Compound; Space group; Case; Theory; Remark; Result
bulk solid LaCl3; P63/m; etch reaction LaCl3(s) + 3 HCOOH(g) → La(HCOO)3(g) + 3 HCl(g); rev-vdW-DF2//r²SCAN+rVV10; only r2SCAN+rVV10 has a lab check's verdict; overall reaction energy per atom removed 2.80 eV
SiHI2 coadsorbed with a pre-existing acetylacetonate adlayer (2.6 acac per nm²) on a Co/Si-terminated CoSi(100) slab; -; 1.56 nm² cell, acac: acetylacetonate; RPBE//rev-vdW-DF2; the same calculation in rev-vdW-DF2 missed its lab check on clean surfaces; formation energy (against HI(g), SiH4(g) and H2(g)) -1.03 eV
TiSi2; Fddd, #70; iridium incorporated on the titanium sublattice (Ir(Ti)), chemical potentials bounded by the elemental phases or spontaneous vacancy formation, competing compounds not considered; DFT (r2SCAN); not checked against measurements; "solution energy (Ti-rich, Ir from bulk Ir) 0.72 eV; solution energy (Si-rich, Ir from bulk Ir) -0.87 eV"
W; Im-3m, #229; freestanding 1.12-nm-thick (110)-oriented thin film, 5 atomic planes, ordered array of 7 N adatoms per nm² on the upper surface, at 300 K, current flow in the [1-1-1] direction; PBEsol + non-self-consistent spin-orbit coupling on rescaled r²SCAN geometries; not checked against measurements; "ballistic conductance per width (Fermi level shifted by -0.2 eV) 11.3 G₀/nm; ballistic conductance per width (Fermi level shifted by -0.1 eV) 11.4 G₀/nm; ballistic conductance per width (Fermi level shifted by +0.1 eV) 11.5 G₀/nm; ballistic conductance per width (Fermi level shifted by +0.2 eV) 11.5 G₀/nm"
an In vacancy near the interface of Al2O3 on cation-terminated In0.5Ga0.5As(001); -; 6.4 Å into the In0.5Ga0.5As from interface 2, the lower cation-terminated (001) face of In0.5Ga0.5As against Al2O3, at a site bonded to 4 As; hybrid DFT (HSE06); one site in one model; "net spin moment (charge state -3) 0.00 μB; shortest distance across the vacancy, As-As (charge state -3) 3.39 Å"
Al2O3 on the Ga-terminated (001) face of GaSb; -; "O atom (bonded to 3 Al at 1.71 to 1.89 Å; 1.8 Å into the amorphous Al2O3 from the interface) in a stack"; hybrid DFT (HSE06); one small model of the interface; intrinsic-atomic-orbital (IAO) charge of O (ground state) -0.89 e
adsorbate-free Ir(111); -; reaction O2 → O* + O* (dissociative adsorption), surface supercell of 1.02 nm²; r²SCAN+rVV10; not checked against measurements; "adsorption energy before reaction (negative if bound) -1.37 eV; reaction energy (from the separated reactants to the product) -2.57 eV; reaction energy (from the separated reactants to the product, at the best site found) -3.80 eV"
reaction Al(CH3)3* → Al(CH3)2* + CH3* on Al-terminated γ-TiAl(110) precovered with 17.5 F per nm²; -; A = 1.37 nm²; rev-vdW-DF2; "this method puts whole depositions too far uphill; the surface itself rearranges; an adsorbed state may be short-lived; the layer rearranges into a lower form than its reference; the layer has a lower arrangement that the search missed; the search may have missed a lower arrangement of the layer; may include a further rebuilding of the surface"; reaction energy (each species adsorbed separately) -1.30 eV
the reaction Cu(hfac)(cod)(g) + 2 Al(C2H5)3(g) → CuAl2(s) + cod(g) + 3/5 CHCCHCCF2(g) + 6 C2H4(g) + 2 CO(g) + 1/2 H2(g) + 24/5 HF(g); -; cod: 1,5-cyclooctadiene, hfac: hexafluoroacetylacetonate; ωB97M(2) with measured sublimation enthalpies and rev-vdW-DF2's formation energy of the solid; the same calculation in ωB97M-V missed its lab check; reaction enthalpy at 298 K 6.38 eV
arsenic at the Σ7 (321)[-111] symmetric tilt grain boundary in body-centered cubic molybdenum; -; Mo substitutional site, 2.0 Å off the boundary plane, 1 solute/0.93 nm²; DFT (r2SCAN); this method missed its lab check; segregation energy from a substitutional site in bulk Mo (negative if bound) -0.47 eV
bare Ni(111) substrate; -; ordered monolayer of the thiol C18H38S (R-SH → RS* + ½ H2, R = octadecyl), packing density 4.81 molecules/nm², 1 per supercell; rev-vdW-DF2; "this kind of calculation missed its lab check; such tilts were far too large"; tilt of the tails from the surface normal 36 degrees
hydroxylated α-cristobalite SiO2(101) (single silanols, 4.9 OH/nm²); -; "Mo atom (in a molecule with no bond to the surface; bonded to 4 N) of intact adsorbed Mo(NMe2)4, surface concentration Γ = 0.61 nm⁻²"; HSE06 ΔSCF on r²SCAN+rVV10 geometries; "not checked against measurements; less sure for a transition metal in a compound"; core-level Mo 3d5/2 binding-energy shift (relative to Mo bonded to 4 N in gaseous Mo(NMe2)4) 0.22 eV
clean m-HfO2(001); -; "O atom (bonded to C; 3.0 Å above the adsorbate-free surface's top heavy atom; one of 3 alike) of intact adsorbed Mo(CO)6, surface concentration Γ = 0.95 nm⁻²"; PBEsol ΔSCF on r²SCAN+rVV10 geometries; "not checked against measurements; the surface is metastable, as it has a lower form; a bond of the surface opens"; core-level O 1s binding-energy shift (relative to O bonded to C in gaseous hexacarbonylmolybdenum) -1.39 eV
m-ZrO2; -; yttrium incorporated on the zirconium sublattice (Y(Zr)), charge 0, spin 1/2, about C1 symmetry, nucleus: Zr with 7 O at 2.05 to 2.25 Å, 2.17 Å from the atom with the most spin; r²SCAN on HSE06 geometries; "a lower, rearranged state exists; the isotropic part is numerically unsure by about 3 MHz; the isotropic part lacks core polarization; in a test radical the isotropic part was over 25% off the all-electron value"; isotropic ⁹¹Zr hyperfine coupling a 8.12 MHz
5-layer stack of H-MoTe2 in AbA CaC BcB CaC AbA stacking; -; atomic planes listed from the bottom, A/B/C for anions and a/b/c for cations; optB86b-vdW; not checked against measurements; theoretical band gap 0.84 eV
beta-Si3N4 (0001) surface, 6.0 NH2/nm² + 6.0 NH/nm²; -; reaction N-H* + VO(OiPr)3 → N-VO(OiPr)2* + iPrOH (first ligand exchange), surface supercell of 1.50 nm²; transition-state theory on HSE06-D3(BJ)//r²SCAN+rVV10; r2SCAN+rVV10 missed its lab check on barriers; "log10 of the rate constant of crossing the barrier in s⁻¹ (from the adsorbed state, 100 °C) -1.6; log10 of the rate constant of crossing the barrier in s⁻¹ (from the adsorbed state, 200 °C) 1.4; log10 of the rate constant of crossing the barrier in s⁻¹ (from the adsorbed state, 300 °C) 3.3; log10 of the rate constant of crossing the barrier in s⁻¹ (from the adsorbed state, 400 °C) 4.7"
Ca-doped antipolar orthorhombic Pbca Hf0.5Zr0.5O2 with 6.25% Ca on the cation sites and 3.12% charge-compensating O vacancies on the O sites; -; in-plane lattice fixed to the polar phase's (111) plane at 0% biaxial strain, most stable orientation of this phase, one Hf15Zr15Ca2O62 special quasirandom structure; DFT (LDA); not checked against measurements; energy relative to the polar Pca21 film -15.8 meV per formula unit
gas-phase addition reaction of MoO2Br2 with HF giving MoO(OH)Br2F; -; -; PW6B95-D3(BJ)//ωB97X-D3(BJ); not checked against measurements; activation enthalpy at 298 K (from separated reactants, singlet path) 55.4 kJ/mol
chlorine-doped CdTe (F-43m) with a dopant concentration of 2.3×10²⁰ atoms/cm³ (1.56% of the tellurium replaced); -; periodic doping, neutral charge state, lattice vectors held at pristine r2SCAN+rVV10 values, SOC off; TASK on r²SCAN geometries; the same calculation in HSE06 missed its lab check; "theoretical change in the band gap (undoped host with as many electrons in jellium) -0.016 eV; rise of the absorption edge (undoped host with as many electrons in jellium) 0.718 eV; optical effective mass (undoped host with as many electrons in jellium) 0.296 m_e; unscreened plasma energy (undoped host with as many electrons in jellium) 1.02 eV"
F on O's site in amorphous Ga-Zn oxide (Ga:Zn = 2:1); -; mean over sites; HISS + transition-state theory with r²SCAN prefactors; "a learned potential made the glass; not checked against measurements; a lower hop is often missed; one hop doesn't show how mobile it is"; "log10 of the lowest-barrier hop's rate per second (charge +1, F moves to another place, at 100 °C) -9.7; log10 of the lowest-barrier hop's rate per second (charge +1, F moves to another place, at 250 °C) -3.2; log10 of the lowest-barrier hop's rate per second (charge +1, F moves to another place, at 400 °C) 0.4"
bare (100)-oriented germanium surface with asymmetric dimers in a primitive (2×2) pattern; -; "surface Ge atom (bonded to 3 Ge, and to C of the adsorbate; 0.4 Å below the adsorbate-free surface's top heavy atom) beside the adsorbed product of the step InMe3 → InMe2* + Me*, surface concentration Γ = 0.78 nm⁻²"; r²SCAN ΔSCF on r²SCAN+rVV10 geometries; "its lab check passed, but had no case like this; a 3p hole stands in for the 3d one; the product may have lower forms"; "core-level Ge 3d5/2 binding energy (from the vacuum level of the adsorbate-free surface, calibrated to one measured line) 33.86 eV; core-level Ge 3d5/2 binding-energy shift (relative to the substrate's own line) 0.06 eV; initial-state part of the Ge 3d5/2 shift (relative to the substrate's own line) -0.09 eV; final-state (screening) part of the Ge 3d5/2 shift (relative to the substrate's own line) 0.15 eV"
cleavage of CO2* into CO* and O* on CoAl(110) with Al/Co termination and 6.6 preadsorbed CO per nm²; -; A = 0.91 nm²; harmonic transition-state theory on RPBE//rev-vdW-DF2; "the layer rearranges into a higher form than its reference, and a lower one may exist; any barrier to entering the layer is left out"; log10 of the reaction probability per collision from the gas (300 °C, if the layer doesn't block it) -9.4
α-GaN; -; aluminum incorporated on the gallium sublattice neighboring magnesium incorporated on the gallium sublattice (Al(Ga)–Mg(Ga)), charge 0, spin 1/2, about C1 symmetry, nucleus: Ga with 4 N at 1.90 to 1.96 Å, 1.9 Å from the atom with the most spin; PBEsol on HSE06 geometries; "may not be the lowest state of this charge; not fully relaxed; the cell is far too small for this state; not a gapped ground state in this method; the isotropic part lacks core polarization"; "isotropic ⁶⁹Ga hyperfine coupling a -16.8 MHz; axial ⁶⁹Ga hyperfine coupling b (A∥ = a + 2b) 0.72 MHz"
gaseous IrH(acac)(PH2)(CO)2; -; acac: acetylacetonate; ωB97X-D3(BJ); -; dipole moment 2.88 D
gas-phase metathesis of Nb(CH3)3Cl2 with SiH3N(CH3)2 to form Nb(N(CH3)2)(CH3)2Cl2 and SiH3CH3; -; -; r²SCAN-D4//ωB97X-D3(BJ); not checked against measurements; reaction enthalpy at 298 K -88.0 kJ/mol
third transition state in the aqueous cleavage of the Si-N bond of Si(OSiH3)2(NH2)-NHSiH3 (a cluster model of silicon oxynitride) by HF with H3PO4; -; "3 further explicit waters, etchant at 1 mol/L, its parts already together, associative path; at this point: Si-F forms and H transfer"; ωB97M-V/SMD//B3LYP-D4; -; "Si-N Wiberg bond order (bond to the leaving group) 0.47; intrinsic atomic orbital charge on the central Si 1.83 e; intrinsic atomic orbital charge on the leaving N -0.92 e; Si-F Wiberg bond order (forming bond) 0.06"
gas-phase dissociation P(NHMe)3 → P(NHMe)2 + NHMe; -; -; B2GP-PLYP-D3(BJ)//ωB97X-D3(BJ); not checked against measurements; bond dissociation energy at 0 K 3.22 eV
Ni2Si; Pnma, #62; sodium interstitial defect (Na(i)); optB86b-vdW on r²SCAN geometries; "not checked against measurements; the whole cell distorts, so it may depend on the cell's size; it pushes an atom of Ni off its site"; solution energy (against bulk Na) 5.04 eV
RhAl; Pm-3m, #221; vacancy-mediated migration of iridium, starting from Ir_Al + V_Al, lowest-energy pair with Ir moved to the Rh site; PBEsol on r²SCAN geometries; "not checked against measurements; the host rearranges differently round the pair and the lone vacancy"; solute-vacancy binding energy (positive if they attract) 0.25 eV
cleavage of the Si-N bond in Si(NH2)F2-NHSiH3 (Si3N4 cluster model) by aqueous HF in the presence of HCl; -; microsolvated by 3 additional H2O, c(preassociated etchant) = 1 mol/L, associative path; LC-ωPBE-D3(BJ)/SMD//B3LYP-D4; this method missed its lab check; "Gibbs energy of the fourth transition state relative to the separated reactants (Si-N breaks and H transfer, 25 °C) -47.7 kJ/mol; Gibbs energy of the product complex relative to the separated reactants (25 °C) -108.2 kJ/mol"
Sn interstitial in a-Ni50Ta50; -; largest-void insertion with ionic relaxation, mean of the per-site values; DFT (r2SCAN); a learned potential made the glass; "Bader charge of Sn (at the easiest hop's saddle) -0.09 e; Bader volume of Sn (at the easiest hop's saddle) 19.1 Å³; magnetic moment of Sn (at the easiest hop's saddle) 0 μB; distance from Sn to its nearest atom (at the easiest hop's saddle) 2.42 Å"
Si-N bond breaking by H2O (aqueous, Si3N4 cluster model SiF3-NHSiH3); -; 2 additional explicit water molecules, pure water, associative mechanism; DLPNO-CCSD(T)/CBS//B3LYP-D4 plus ωB97M-V/SMD solvation; "this method missed its lab check; no saddle was found, so a constrained structure stands in for it"; Gibbs energy of the fifth transition state relative to the separated reactants (Si-N breaks, 25 °C) -1.6 kJ/mol